| Compound | Space group | Method | Crystallographic density Dx [g/cm³] | Formation energy ΔEcp relative to the most competing phases [meV/atom] | Cohesive energy of the solid [eV per atom] |
|---|---|---|---|---|---|
| NbCuO3 | C2/m | r2SCAN+rVV10 | 5.12 | 54 | 6.05 |